First-principles data

monoclinic Sn5GeSe6 in C2/m was studied in MACE-MPA-0 (machine-learned potential), where its isotropic shear modulus μ (Hill approximation) equals 20.16 GPa, its E_Hill equals 53.09 GPa, its Poisson's ratio (Voigt–Reuss–Hill average) equals 0.317, its v_L (polycrystal) equals 3.573 km/s, its transverse elastic wave velocity in the polycrystal equals 1.850 km/s and its Debye temperature from elastic constants equals 206.1 K.
Within DFT (r2SCAN), tetragonal Ca4Mg (001) in P-42_1c (7.7 Å film) (remark: doubtful: the k-mesh, or the interpolation on it, may be too coarse) is found to have a work function φ of 2.71 eV.
A neutral As interstitial in Ga2PAs in P1 (32-atom cell) was studied in DFT (r2SCAN), where its largest atomic shift in the host crystal equals 1.292 angstrom.
The V_Si^{0} defect in tetragonal USiSe in I4/mmm (30-atom cell) was studied in DFT-PBEsol, where its electronic DOS in a window of about ±0.4 eV centered on the Fermi energy equals 1.769 states/eV per atom, its spin polarisation in the vicinity of the Fermi level equals 63.14 %, its net spin magnetisation per cell equals 17.54 μB and its maximum local spin moment equals 1.681 μB.
Within hybrid DFT (HSE06), Au substituting for Cu (site 2 of 2) in Cu3Zn in I4/mmm (1 in 24) is found to have an electronic DOS in a window of about ±0.4 eV centered on the Fermi energy of 0.216 states/eV per atom.
The P_S defect (site 3 of 5) in triclinic Zn7S5Te2 in P1 (1 in 10) was studied in PET-OMAD-S+D3(BJ) (machine-learned potential), where its substitution energy E_sub equals 1.93 eV.
SnSi7C8 in Pmm2 was studied in DFT-PBEsol, where its isotropic shear modulus μ (Hill approximation) equals 165.1 GPa, its E_Hill equals 391.7 GPa, its Poisson's ratio (Voigt–Reuss–Hill average) equals 0.186 and its estimated Vickers hardness (empirical correlation) equals 24.93 GPa.
Within MACE-MPA-0 (machine-learned potential), the Al_i^{0} defect in monoclinic Ga3Al3N5P in Cm (36-atom cell, from the pure elements) is found to have a formation energy E_f of 2.53 eV.
The C_i^{0} defect in trigonal Ta2Nb3C2N3 in P3m1 (40-atom cell) was studied in r2SCAN+SOC, where its electronic DOS in a window of about ±0.4 eV centered on the Fermi energy equals 0.281 states/eV per atom.
Within DFT (r2SCAN), orthorhombic Ca2CdBi2 in Cmc2_1 is found to have a heat of formation of -0.81 eV atom⁻¹.
Within hybrid DFT (HSE06), ZrHg in P4/mmm is found to have a theoretical bandgap energy of 0.00 eV.
Within PET-OMat-S (machine-learned potential), Sc2Zr3C4 in C2/m is found to have an isotropic shear modulus μ (Hill approximation) of 107.6 GPa, an E_Hill of 257.1 GPa, a Poisson's ratio (Voigt–Reuss–Hill average) of 0.195, a v_L (polycrystal) of 7.380 km/s, a transverse elastic wave velocity in the polycrystal of 4.543 km/s and a Debye temperature from elastic constants of 611.1 K.
orthorhombic Zr4N3 in Cmmm was studied in optB88-vdW, where its electronic DOS in a window of about ±0.4 eV centered on the Fermi energy equals 0.411 states/eV per atom.
Within hybrid DFT (HSE06), the Ba_Cs defect (3-fold site) in triclinic Cs4In2S5 in P-1 (1 in 16) is found to have a substitution energy E_sub of 0.04 eV.
Within DFT (r2SCAN), tetragonal PtPd3Ni4 in I4/mmm is found to have a theoretical bandgap energy of 0.00 eV.
Within DFT (r2SCAN), orthorhombic Cd2ZnS3 (010) in Pmn2_1 (12.1 Å film) is found to have a surface energy γ of 0.49 J/m^2.
Within DFT (r2SCAN), S substituting for O in LaAlB2O6 in R-3 (4.17% S) is found to have a theoretical largest spacing between adjacent energy levels near the Fermi level of 4.422 eV and a theoretical gap between the highest occupied and lowest unoccupied levels of 4.422 eV.
Within r2SCAN+D3(BJ)-ATM+SOC, a neutral Al-on-P antisite in InAlPAs in P-4m2 (32-atom cell) is found to have a theoretical largest spacing between adjacent energy levels near the Fermi level of 0.725 eV and a theoretical gap between the highest occupied and lowest unoccupied levels of 0.000 eV.
Within rev-vdW-DF2, triclinic CsVS3 in P-1 (remark: doubtful: it includes the strain energy of another functional's geometry) is found to have a heat of formation of -1.11 eV atom⁻¹.
Within DFT (r2SCAN), the P_S defect in spinel cadmium chromium sulfide (6.25% P) is found to have a net spin magnetisation per cell of 23 μB and a maximum local spin moment of 3.066 μB.
triclinic La4In3GaO12 in P-1 was studied in DFT-PBEsol, where its theoretical bandgap energy equals 2.96 eV.
The V_Rh^{0} defect in a sheet of RhGaSe3 (20-atom cell) was studied in TASK (remark: doubtful), where its EA equals 5.52 eV.
In the lab, Ca2SnO4 (Pbam) shows a band gap of 5.05 eV. Within hybrid DFT (HSE06), orthorhombic calcium orthostannate in Pbam is found to have a theoretical largest spacing between adjacent energy levels near the Fermi level of 4.510 eV and a theoretical gap between the highest occupied and lowest unoccupied levels of 4.510 eV.
Hg substituting for Zn (14-fold site) in Cu4Zn8Sn in C2/m (1 in 16) was studied in hybrid DFT (HSE06), where its electronic DOS in a window of about ±0.4 eV centered on the Fermi energy equals 0.248 states/eV per atom.
UWB4 in Cmmm was studied in hybrid DFT (HSE06) (remark: doubtful: it includes the strain energy of another functional's geometry), where its heat of formation equals -0.63 eV atom⁻¹.
Within hybrid DFT (HSE06), orthorhombic IrCo5Al6 (010) in Cmmm (18.2 Å film) is found to have a theoretical bandgap energy of 0.00 eV.
Within WC, Au9In3BiSb2 in R3 (remark: doubtful: it includes the strain energy of another functional's geometry) is found to have a heat of formation of 0.02 eV atom⁻¹.
Within DFT (r2SCAN), MoPt2-type WPt2 (010) (9.9 Å film) is found to have a surface energy γ of 3.13 J/m^2.
Within hybrid DFT (HSE06), tetragonal Fe8Si (101) in I4/mmm (9.3 Å film) is found to have a work function φ of 3.92 eV.
orthorhombic ScIrAl2 (001) in Cmcm (3.5 Å film) was studied in DFT-PBEsol, where its work function φ equals 3.62 eV.
Within r2SCAN+SOC, the Ga_N^{0} defect (next to 1 Ga) in tetragonal Ca2InGaN2 in P4mm (24-atom cell) is found to have an electronic DOS in a window of about ±0.4 eV centered on the Fermi energy of 0.208 states/eV per atom.
cubic Mg4Pt4ZnIn3 in P-43m was studied in SevenNet-l3i5 (machine-learned potential), where its heat of formation equals -0.58 eV atom⁻¹.